Simulation summary

NaLaHf2O6 (I-42m) by GGA-PBEsol (remark: doubtful) → electron effective mass 1.19 electron masses
C1 Hf1 Si1 W1 (R3m), +1.6% biaxial strain in the (0001) plane, other dimensions held by PET-MAD-S 1.6 (machine-learned potential) → energy relative to the unstrained cell 9.020 meV/atom, mean in-plane stress, positive in tension 6.252 GPa